First-principles data

Q: What does LDA give for LaZnGe (P-6m2)?
A: The electronic density of states near the Fermi level (within about 0.4 eV) is 0.657 states/eV per atom.

Task: estimate the vdW-DF3-opt1 result for Au6Zn2Cu (P-1).
Answer: electronic density of states near the Fermi level (within about 0.4 eV) 0.292 states/eV per atom

Q: What does rMS-RPBEl give for IrInO4 (P2_1/c)?
A: The electronic density of states near the Fermi level (within about 0.4 eV) is 0.512 states/eV per atom.

Task: estimate the HSE06 result for LaCo2As2 (Fmmm).
Answer: electronic density of states near the Fermi level (within about 0.4 eV) 0.302 states/eV per atom, spin polarization ratio near the Fermi energy -1.66 % and maximum atom-resolved spin moment 1.891 μ_B